Simulation summary

## Os (P63/mmc), suspended (0001)-oriented film, 1.08 nm in thickness,, 5 atomic layers thick, top surface covered by an ordered nitrogen overlayer at 7.7 atoms nm⁻², T = 300 K, current ∥ [1-100]
RPBE on rescaled r2SCAN geometries results
remark: not checked against measurements
ballistic conductance per unit width for a Fermi level shift of -0.2 eV: 15.3 G₀/nm
ballistic conductance per unit width for a Fermi level shift of -0.1 eV: 16.2 G₀/nm
ballistic conductance per unit width for a Fermi level shift of +0.1 eV: 16.9 G₀/nm
ballistic conductance per unit width for a Fermi level shift of +0.2 eV: 16.5 G₀/nm

## niobium silicide NbSi2 (P6222), suspended (10-10)-oriented film, 0.79 nm in thickness,, 11-layer slab, Si-terminated on both sides, outermost Si–Si interlayer spacing 0.66 Å before relaxation, transport along [1-210] at 300 K
RPBE on rescaled r2SCAN geometries results
remark: not checked against measurements
ballistic conductance per unit width for a Fermi level shift of -0.2 eV: 3.84 G₀/nm
ballistic conductance per unit width for a Fermi level shift of -0.1 eV: 3.36 G₀/nm
ballistic conductance per unit width for a Fermi level shift of +0.1 eV: 2.19 G₀/nm
ballistic conductance per unit width for a Fermi level shift of +0.2 eV: 2.16 G₀/nm

## Os2Al3 intermetallic (I4/mmm), suspended (001)-oriented film, 0.71 nm in thickness,, 5-atomic-layer slab, both surfaces Al-terminated, unrelaxed spacing of 1.26 Å to the subsurface Os layer, T = 300 K, transport along [010]
r²SCAN results
remark: not checked against measurements
ballistic conductance per unit width for a Fermi level shift of -0.2 eV: 6.19 G₀/nm
ballistic conductance per unit width for a Fermi level shift of -0.1 eV: 5.22 G₀/nm
ballistic conductance per unit width for a Fermi level shift of +0.1 eV: 4.24 G₀/nm
ballistic conductance per unit width for a Fermi level shift of +0.2 eV: 4.04 G₀/nm